Calculated properties

r2SCAN meta-GGA run on a-InGaZnO4 obtained at a quenching rate of 3 K ps⁻¹, hydroxyl's H at interstitial H (charge -1; with two electrons trapped on metals) (remark: such values missed their lab check, which had only other elements; a learned potential made the glass; some sites may ionize in a larger cell; some sites aren't minima in HSE06; most sites include a lasting rearrangement of the glass; most sites are probably less stable than at charge +1) finished: unsigned quadrupolar coupling C_Q of the ²H nucleus, average of 33 sites = 0.235 MHz, unsigned quadrupolar coupling C_Q of the ²H nucleus, lowest value among 33 sites = 0.136 MHz, upper end of the range of ²H C_Q magnitudes at 33 sites = 0.312 MHz, ²H C_Q magnitude std. dev. (1σ, 33 sites) = 0.050 MHz, ²H quadrupole coupling e²qQ/h (C_Q), average magnitude over the 4 sites with the H-bearing O bonded to 1 Ga and 1 Zn = 0.217 MHz, ²H quadrupole coupling e²qQ/h (C_Q), average magnitude over the 4 sites with the H-bearing O bonded to 2 In and 1 Zn = 0.241 MHz